Mg2Ir2Ge (magnesium iridium germanide) in Immm, (1 0 1) surface plane, Ge termination above Mg and, on the other side, Mg termination above 2 Ir by r²SCAN → mean surface energy γ 1.49 J m⁻², mean direction-averaged surface stress (tensile positive) 1.5 N/m
NaLuS2 (sodium lutetium sulfide) in R-3m, Zr at the Lu position by DD-RSH-CAM (remark: further charges may be stable) → trap level Et − Ev (+/0) 2.93 eV, trap depth Ec − Et (+/0) 1.08 eV, trap level Et − Ev (0/−) 3.67 eV, trap depth Ec − Et (0/−) 0.33 eV
Na2Zn(OH)4 (0 1 0) surface in P2_1/c, H termination above Na, H (out of OH2), O, OH (out of OH2) and OH, from the bulk band edges by r²SCAN → ionization potential 4.82 eV
K2LiInAs2 (potassium lithium indium arsenide) in Cmce, vanadium at the Li position by r²SCAN+rVV10 with HSE06 band edges → unpaired electron count at charge +2 2, unpaired electron count at charge +1 3, unpaired electron count at charge 0 4
GaAl3O6 (gallium aluminum oxide) in P-1, O self-interstitial by HSE (remark: further charges may be stable) → trap level Et − Ev (0/−) 3.23 eV, trap depth Ec − Et (0/−) 2.57 eV, trap level Et − Ev (−/2−) 3.39 eV, trap depth Ec − Et (−/2−) 2.42 eV
Cs3HgBr5 (cesium mercury bromide) in Pnma, (0 1 0) surface plane, Cs termination above Br, from the bulk band edges by r²SCAN+rVV10 → electron affinity (EA) 2.10 eV
MgZn7O8 (magnesium zinc oxide) in Cm, Al at the Mg position by r²SCAN with HSE06 band edges → trap level Et − Ev (+/0) 2.77 eV, trap depth Ec − Et (+/0) 0.04 eV
Li2In2SiSe6 in Cc, Se vacancy, site 4a: 0.2 0.26 0.06 by HSE (remark: further charges may be stable) → trap level Et − Ev (2+/0) 0.90 eV, trap depth Ec − Et (2+/0) 1.55 eV
BaZrO3 (barium zirconium oxide) in R-3c, O vacancy by r²SCAN with HSE06 band edges (remark: further charges may be stable) → unpaired electron count at charge +2 0.00, unpaired electron count at charge +1 1, unpaired electron count at charge 0 0.00
hexagonal La2O3 in P-3m1, La vacancy neighboring Ge at the La position by HSE (remark: the host may rearrange around Ge_La–v_La(+1); the host may rearrange around Ge_La–v_La(0); Ge_La–v_La can rearrange into a lower defect) → trap level Et − Ev (+/0) 1.27 eV, trap depth Ec − Et (+/0) 4.04 eV
TiSnO4 (titanium tin oxide) in Cmmm, Sn vacancy, growth conditions giving the lowest defect formation energy by r²SCAN with HSE06 band edges (remark: By its imaginary polar vibration the perfect crystal would distort at 0 K, and these numbers are for the undistorted form) → formation energy with the Fermi level at midgap 4.20 eV
double perovskite La2MgGeO6 (11-20) surface, O termination above O and O by r²SCAN → surface formation energy 1.28 J m⁻²
B82-Zr2Al in P63/mmc, neutral Al vacancy, Al-rich by r²SCAN → defect formation energy 3.20 eV
3C-SiC in F-43m, B on C's site next to N on C's site by HSE → spin magnetic moment in the +1 charge state 1 Bohr magnetons, spin magnetic moment in the 0 charge state 0 Bohr magnetons
FeSi0.267Al0.733 in P4/mmm, configurationally random alloy by r²SCAN → mean Fe–Al NN distance 2.49 Å, mean Fe–Si NN distance 2.41 Å, average NN distance d(Al–Al) 2.84 Å, mean Al–Si NN distance 2.84 Å, average NN distance d(Si–Si) 2.99 Å
intermetallic Mn3Al5 in I4/mmm, neutral Al vacancy, 2b position, fractional coordinates (0, 0, 0.5), aluminum-rich conditions by r²SCAN → energy of formation with atoms fixed at their unrelaxed positions 1.36 eV, ΔM_tot 1.2 Bohr magnetons